Simulation summary

Ta4CP2N (P-3m1) (on the lattice of V4CP2N) was studied in HSE, where its density of states within about 0.2 eV of the Fermi level equals 0.315 states/eV per atom.
tetragonal RhW4 (I4/m, no. 87) was studied in MS-PBEl, where its density of states within about 0.2 eV of the Fermi level equals 1.037 states/eV per atom.
Within r²SCAN, monoclinic LaBa3O4 (C2/m, no. 12) is found to have a density of states within about 0.2 eV of the Fermi level of 0.224 states/eV per atom.
cubic Ti4N (Pm-3m, no. 221) was studied in HSE, where its density of states within about 0.2 eV of the Fermi level equals 0.610 states/eV per atom.
Within GGA-PBEsol, trigonal V2Mo4C3 (P31m, no. 157) is found to have a density of states within about 0.2 eV of the Fermi level of 0.485 states/eV per atom, a shear modulus (Hill average) of 155.6 GPa, a Young's modulus (Hill average) of 391.6 GPa, an elastic constant C11 of 515.6 GPa, an elastic constant C12 of 126.9 GPa and an elastic constant C13 of 167.4 GPa.
tetragonal TiYC (P4/nmm, no. 129) (on the lattice of YTiO) was studied in rSCAN, where its density of states within about 0.2 eV of the Fermi level equals 0.743 states/eV per atom.
Pd3TeS3Se2 (Cm) was studied in r²SCAN-L, where its density of states within about 0.2 eV of the Fermi level equals 0.395 states/eV per atom.
Within AM05, tetragonal RuV2 (P4/mmm, no. 123) is found to have a density of states within about 0.2 eV of the Fermi level of 0.886 states/eV per atom.